First-principles data

| Formula | Symmetry | System | Method | Result |
|---|---|---|---|---|
| MoTa2ZrS8 | Pmm2 | - | DFT (PBEsol) | DOS within ~0.4 eV of EF 0.508 states/eV per atom; largest atomic spin magnetic moment 0.000 μ_B |
| GaAgGeSe4 | I-4 | point defect V(Ag)^×, supercell size: 56 atoms | r2SCAN meta-GGA | average outward displacement of the defect's nearest neighbors -0.194 Å; maximum change in position of a host atom 0.217 Å |